r2SCAN run on ferroelectric lithium tantalate, +1.5% uniaxial deformation along [11-20], cell otherwise fixed finished: E_strain = 1.746 meV per atom, tension-positive uniaxial stress = 3.491 GPa